First-principles data

| formula | system | method | remark | initial-state gallium 1s core-electron binding energy minus its mean value in the film without defects [eV] | initial-state ΔBE(Ga 1s) vs. the same atom without the defect [eV] |
|---|---|---|---|---|---|
| low-density a-InGaZnO4 (ρ = 5.24 g/cm³) | Ga atom (bonded to 5 O; 3.67 Å from the defect) at interstitial H (charge -1; as a hydroxyl; nearest metals In at 2.6 Å, Zn at 2.6 Å, Ga at 3.0 Å, Ga at 3.0 Å and Ga at 3.1 Å) | DFT (r2SCAN) | not checked against measurements; a learned potential made the glass; metals trap two of the electrons, and in HSE06 such forms are almost never as stable as charge +1; without the cell's charged background, about 0.2 eV higher per unit of positive charge; with the core hole its sign may differ | -0.30 | -0.39 |